Calculated properties

DFT (LDA) run on tetragonal CdSe (P4_2/mnm, no. 136) (remark: doubtful: it includes the strain energy of another functional's geometry) finished: formation energy = -0.5 eV/atom; vs lab value: CdSe (α, P63mc): formation enthalpy -142.6 kJ/mol (298.15 K, Knudsen/torsion effusion)